* ZrW2S5Se (Cm, no. 8): rVV10 volume 20.7 Å³ per atom